Simulation summary

| compound | symmetry | system | theory | remark | A_iso(¹⁷⁷Hf) [MHz] | axial part (A∥ − A_iso)/2 of the ¹⁷⁷Hf hyperfine tensor [MHz] |
|---|---|---|---|---|---|---|
| monoclinic HfO2 | P21/c | Si on Hf's site next to a vacancy of Hf, charge -3, spin 1/2, about C1 symmetry, nucleus: Hf with 7 O at 2.04 to 2.24 Å, 2.21 Å from the atom with the most spin | r²SCAN on HSE06 geometries | the isotropic part lacks core polarization | -18.8 | -0.64 |